With hybrid DFT (HSE06), we obtain for a threefold-coordinated Si atom with one dangling bond and three C neighbours, near the interface between SiO$_{2}$ and 4H-SiC(11$\bar{2}$0) (0.8 Å deep in the 4H-SiC, measured from interface 2) (remark: one site in one model; this method failed its lab check) a transition level above valence band of 4H-SiC (+1/0) of 1.69 eV and a transition level above valence band of 4H-SiC (0/-1) of 2.94 eV.